CO* on Al-terminated NiAl(100) by rev-vdW-DF2 (remark: this method missed its lab check on binding energies) => harmonic free energy of adsorption at 10 Pa (200 °C) -0.59 eV, harmonic free energy of adsorption at 10 Pa (300 °C) -0.34 eV, harmonic free energy of adsorption at 10 Pa (400 °C) -0.08 eV
Al(C$_2$H$_5$)$_3$ on the Al/Cu-terminated (101) facet of the θ phase of CuAl$_2$ by rev-vdW-DF2 (remark: this method missed its lab check on binding energies; some starts fell apart, so it may be short-lived) => harmonic free energy of adsorption at 10 Pa (200 °C) 0.21 eV, harmonic free energy of adsorption at 10 Pa (300 °C) 0.49 eV, harmonic free energy of adsorption at 10 Pa (400 °C) 0.77 eV